Compound  Symmetry  Case  Functional  CBM depth below vacuum [eV]
ordered Mg0.5Hg0.5Te (110) surface  I-42d  6.8 Å film  DFT (PBEsol)  3.79